First-principles data

cobalt palladium sulfide Co2Pd14S7 in Fmm2, #42, (110) slab by DFT (r2SCAN) => surface energy 1.1 J/m2
sodium nickel oxide NaNi4O8 in C2/m, #12, (10-1) slab by DFT (r2SCAN) (remark: perhaps lowered by a distortion) => surface energy 0.7 J/m2
copper chromium vanadium sulfide Cu2CrV3S8 in R-3m, #166, (01-12) slab by r2SCAN+rVV10 => surface energy 0.8 J/m2
strontium cadmium arsenide Sr2CdAs2 in Cmc2_1, #36, (010) slab by r2SCAN+rVV10 => surface energy 0.9 J/m2
intermetallic LuRu2Sn in Fm-3m, #225, (210) slab by DFT (r2SCAN) => surface energy 1.8 J/m2
barium chromium sulfide Ba3CrS5 in P6_3/mcm, #193, (0001) slab by DFT (r2SCAN) => surface energy 0.7 J/m2
NdTh2Sb3Te in Cc, (22-1) surface by r2SCAN+rVV10 => surface energy 1.0 J/m2
iron nitride FeN in P6_3mc, #186, (21-30) slab by DFT (r2SCAN) => surface energy 1.7 J/m2
intermetallic Mn3PtGa2 in P-6m2, #187, (10-13) slab by DFT (r2SCAN) => surface energy 1.3 J/m2
BaSb2Te4 in Pnma, #62, (100) slab by DFT (r2SCAN) => surface energy 0.3 J/m2
intermetallic Ta2Mn3Co in R-3m, #166, (01-12) slab by DFT (r2SCAN) => surface energy 2.9 J/m2
MnFe2O4 in R-3, (01-12) surface by r2SCAN+U => surface energy 1.1 J/m2
mercury cadmium telluride HgCd2Te3 in Imm2, #44, (100) slab by DFT (r2SCAN) => surface energy 0.2 J/m2
cesium silver iodide CsAgI2 in Cmc2_1, #36, (110) slab by DFT (r2SCAN) => surface energy 0.1 J/m2
intermetallic Ti2VGa in F-43m, #216, (310) slab by DFT (r2SCAN) => surface energy 1.9 J/m2
Fe2Co3Ge in P-3m1, (01-12) surface by DFT (r2SCAN) => surface energy 2.2 J/m2
HfN in R-3m, (01-18) surface by DFT-PBEsol => surface energy 2.3 J/m2
nickel palladium antimonide NiPd6Sb in Fm-3m, #225, (100) slab by DFT (r2SCAN) => surface energy 1.5 J/m2
CsRb2I2 in P-3m1, (01-12) surface by r2SCAN+rVV10 => surface energy 0.1 J/m2
sodium mercury oxide Na2HgO2 in I4/mmm, #139, (110) slab by DFT (r2SCAN) => surface energy 0.3 J/m2
CsMoO3F in P-42_1m, #113, (100) slab by r2SCAN+rVV10 => surface energy 0.5 J/m2
NaAlPo2 in I-42d, #122, (101) slab by DFT (r2SCAN) (remark: may be polar) => surface energy 0.4 J/m2
CsZr3F13 in R-3m, (20-25) surface by r2SCAN+rVV10 => surface energy 0.4 J/m2
intermetallic Mn2RhPt in Pmmm, #47, (102) slab by DFT (r2SCAN) => surface energy 2.1 J/m2
Mg3Sb2S in P-6m2, (11-21) surface by r2SCAN+rVV10 => surface energy 0.5 J/m2
ruthenium boride Ru2B3 in P6_3/mmc, #194, (20-21) slab by DFT (r2SCAN) => surface energy 2.8 J/m2
V3Mn20C6 in I4/mmm, (100) surface by DFT (r2SCAN) => surface energy 2.1 J/m2
rubidium potassium phosphide RbK2P in Fm-3m, #225, (111) slab by DFT (r2SCAN) => surface energy 0.2 J/m2
intermetallic ScCoPdIn in P4/nmm, #129, (113) slab by DFT (r2SCAN) => surface energy 1.6 J/m2
BiSbCl8 in Pnma, #62, (201) slab by r2SCAN+rVV10 => surface energy 0.1 J/m2
intermetallic Ti4MoNi3 in P4/mmm, #123, (100) slab, spin-paired calculation by DFT (r2SCAN) => surface energy 2.4 J/m2
sodium cobalt aluminum oxide Na2CoAlO4 in P2/m, #10, (110) slab, spin-paired calculation by DFT (r2SCAN) => surface energy 1.5 J/m2